compound	system	theory	remark	result
t-Hf₀.₅Zr₀.₅O₂ (112) slab in vacuum (P42/nmc, 8 cation layers)	Miller indices referred to a 3.6 × 3.6 × 5.2 Å cell, alternating Hf and Zr planes, 1 HF adsorbed per 37 Å² cell on each surface	r²SCAN+rVV10	not checked against measurements; it may have no barrier to the lower form; sensitive to the arrangement of H; only metastable	mean bond length of F bound to 1 cation (at the face with the lower vacuum level) 1.93 Å; mean Bader charge of F bound to 1 cation (at the face with the lower vacuum level) -0.71 e; mean bond length of oxygen with 3 cation neighbours on the face of lower vacuum level E_vac 2.10 Å; average Bader charge of O bonded to 3 cations at the surface with the lower vacuum level -1.30 e; ⟨d(OH–cation)⟩ for OH bound to 1 cation (lower-vacuum-level surface) 1.93 Å; average OH Bader charge on the termination with the lower vacuum level (species bound to 1 cation) -0.60 e
a free-standing (111) film of 8 cation layers cut from polar orthorhombic (Pca21) HfO2	polar axis c, with 4 × (O replaced by 2 F) on each face per 45 Å² cell	r²SCAN+rVV10	not checked against measurements	mean bond length of F bound to 1 cation (at the polarization's negative face) 1.90 Å; mean Bader charge of F bound to 1 cation (at the polarization's negative face) -0.67 e; ⟨d_M–F⟩ for μ_2-F at the negative polar surface 2.15 Å; average partial charge (Bader) of F with cation coordination number 2 at the negative polar surface -0.75 e; ⟨d_M–F⟩ for μ_3-F at the negative polar surface 2.22 Å; average partial charge (Bader) of F with cation coordination number 3 at the negative polar surface -0.77 e